First-principles data

Cu at the Σ7 (21-30)[0001] symmetric tilt grain boundary in hcp Ru, substituting for Ru, 3.28 solute atoms per nm² / r2SCAN + Landauer transport (remark: this method missed its lab check on pure metals' clean boundaries; the solute changed the boundary's structure; may not be converged) / excess specific resistance relative to the clean boundary 0.020 fΩ m² / RA 0.596 fΩ m² / mean electron reflectivity 46.6 % / area-normalised Landauer conductance, G/A 0.7815 ×10¹⁵ S/m²
Al at the Σ3 (112)[1-10] symmetric tilt grain boundary in fcc Cu, substituting for Cu, 1.6 solute atoms per nm² / PBEsol + Landauer transport (remark: the same calculation in r2SCAN missed its lab check on pure metals' clean boundaries; may not be converged) / excess specific resistance relative to the clean boundary 0.027 fΩ m² / RA 0.131 fΩ m² / mean electron reflectivity 12.9 % / area-normalised Landauer conductance, G/A 0.9831 ×10¹⁵ S/m²
interstitial C at the asymmetric 35.4° grain boundary (1 -4 1)/(-11 -4 5) (Σ27) in bcc Mo, site ranked 21 of 67 from the most stable by a learned potential, 0.79 solute atoms per nm² / PBEsol + Landauer transport (remark: the same calculation in r2SCAN missed its lab check on pure metals' clean boundaries) / excess specific resistance relative to the clean boundary 0.015 fΩ m² / RA 0.923 fΩ m² / mean electron reflection probability for incidence from the (1 -4 1) grain 54.1 % / mean electron reflection probability for incidence from the (-11 -4 5) grain 53.4 % / area-normalised Landauer conductance, G/A 0.5825 ×10¹⁵ S/m²
P substituting for Ni at the Σ9 (221)[1-10] symmetric tilt grain boundary in CsCl-type NiAl, 1.35 solute atoms per nm² / PBEsol + Landauer transport (remark: the same calculation in r2SCAN missed its lab check on pure metals' clean boundaries; a lower structure may exist; may not be converged) / excess specific resistance relative to the clean boundary -0.030 fΩ m² / RA 1.03 fΩ m² / mean electron reflectivity 52.3 % / area-normalised Landauer conductance, G/A 0.5075 ×10¹⁵ S/m²
B at the Σ3 (111)[1-10] symmetric tilt grain boundary in bcc W, interstitial, 5.75 solute atoms per nm² / PBEsol + Landauer transport (remark: the same calculation in r2SCAN missed its lab check on pure metals' clean boundaries; may not be converged) / excess specific resistance relative to the clean boundary 0.26 fΩ m² / RA 1.67 fΩ m² / mean electron reflectivity 60.8 % / area-normalised Landauer conductance, G/A 0.3637 ×10¹⁵ S/m²
O at the Σ5 (210)[001] symmetric tilt grain boundary in fcc Rh, interstitial site, solute coverage 3.1 atoms/nm² / PBEsol + Landauer transport (remark: the same calculation in r2SCAN missed its lab check on pure metals' clean boundaries; may not be converged) / excess specific resistance relative to the clean boundary 0.097 fΩ m² / RA 0.414 fΩ m² / mean electron reflectivity 49.3 % / area-normalised Landauer conductance, G/A 1.189 ×10¹⁵ S/m²
Cl substituting for Si at the Σ9 (221)[1-10] symmetric tilt grain boundary in fluorite CoSi2, solute coverage of 2.36 nm⁻² / PBEsol + Landauer transport (remark: the same calculation in r2SCAN missed its lab check on pure metals' clean boundaries; may not be converged) / excess specific resistance relative to the clean boundary -0.18 fΩ m² / RA 1.71 fΩ m² / mean electron reflectivity 58.4 % / area-normalised Landauer conductance, G/A 0.3409 ×10¹⁵ S/m²
P-substituted Σ5 (310)[001] STGB (Al site) of CsCl-type RuAl, solute coverage of 3.55 nm⁻² / r2SCAN + Landauer transport (remark: this method missed its lab check on pure metals' clean boundaries; may not be converged) / excess specific resistance relative to the clean boundary 0.25 fΩ m² / RA 2.65 fΩ m² / mean electron reflectivity 77.6 % / area-normalised Landauer conductance, G/A 0.2929 ×10¹⁵ S/m²